{"compound": "FeSb2F12", "space_group": "P-1", "method": "r2SCAN+U+rVV10", "shear modulus [GPa]": 14.9, "Young's modulus [GPa]": 37.8, "Poisson ratio": 0.27, "density [g/cm³]": 4.48, "hydrostatic bulk modulus [GPa]": 26.5, "universal anisotropy index": 0.67}
{"compound": "NpCa2N3", "space_group": "#12", "method": "r2SCAN meta-GGA", "volume [Å³/atom]": 14.8}
{"compound": "In5RhTi", "space_group": "#123", "method": "r2SCAN meta-GGA", "plasma frequency [eV]": 3.26, "rms Fermi velocity [×10⁵ m/s]": 4.21, "resistivity times mean free path [×10⁻¹⁶ Ω m²]": 21.6, "lowest plasma frequency [eV]": 3.00, "highest plasma frequency [eV]": 3.38, "resistivity times mean free path along best axis [×10⁻¹⁶ Ω m²]": 19.0}
{"compound": "BiSnPd", "space_group": "#216", "method": "r2SCAN+rVV10", "reflectance (450 nm) [%]": 62, "reflectance (550 nm) [%]": 66, "reflectance (633 nm) [%]": 63, "reflectance (650 nm) [%]": 65}